{"compound": "ordered W0.5Mo0.5S2", "system": "vanadium atom occupying a molybdenum lattice site in a sheet, in-plane strain ε_xx = ε_yy = +2%, 25% V", "method": "DFT (PBE)", "height between the outermost atoms [Å]": 3.086, "mean distance from the doped site to its 6 nearest neighbours [Å]": 2.390, "change in area per atom [%]": 0.000}